1. Pd<sub>3</sub>Pt<sub>2</sub> [I4/mmm, #139], neutral Pt monovacancy, 25-atom cell: HISS DOS near E<sub>F</sub> (about ±0.4 eV) 1.050 states/eV per atom
2. Fe<sub>2</sub>MnNi<sub>3</sub> (110) [Amm2, #38], 3.7 Å film: PBEsol E<sub>surf</sub> 2.67 J/m²
3. NbAu2 [P6/mmm], Sb substituting for Au, 1 in 18: r2SCAN lattice constant a 4.665 Å, cell parameter along the c axis 2.782 Å, mean dopant–neighbour distance over the 11 closest atoms 2.928 Å, relative variation of the volume per atom 1.555 %
4. N<sub>3</sub>YZr<sub>2</sub> [P-3m1, #164]: r2SCAN average volume per atom 12.8 Å3/atom
5. RuRhCoAl [P3m1], (11-20) surface, 5.4 Å film: LDA DOS near E<sub>F</sub> (about ±0.2 eV) 1.365 states/eV per atom, spin polarization P close to the Fermi level -20.93 %, largest local magnetic moment (spin contribution) 1.792 Bohr magnetons
6. CrGaSe<sub>3</sub> [P-1, #2], Ga-site Al, 1 in 6: rVV10 net spin magnetization integrated over the cell 18 Bohr magnetons, largest local magnetic moment (spin contribution) 2.933 Bohr magnetons
7. AmCl<sub>3</sub> (0001) [P6<sub>3</sub>/m, #176], 4.1 Å film: HSE06 (remark: doubtful: the result may have an error that comes from the set-up or the analysis) largest local magnetic moment (spin contribution) 5.732 Bohr magnetons
8. NiSn<sub>4</sub> [Ccce, #68]: BEEF-vdW formation energy from the elements -0.07 eV/atom